DFT results

Crystal  Symmetry  System  Theory  Result
orthorhombic cesium selenide (CsSe₄)  Pbcm, no. 57  -  r²SCAN+rVV10  modulus of elasticity in shear 6 GPa; E 16 GPa
trigonal Ga₄V₈CN₃  P3̄m1, no. 164  -  r2SCAN  net magnetic moment μ 0.00 Bohr magnetons per atom
tetragonal intermetallic Mn₅CuGa₄  P4/mmm, no. 123  (103) surface  r2SCAN  E_surf 1.34 J/m^2
rhombohedral lithium yttrium sulfide (LiYS₂)  R3̄m, no. 166  (0001) surface  r²SCAN+rVV10  ionization potential (IP) 4.98 eV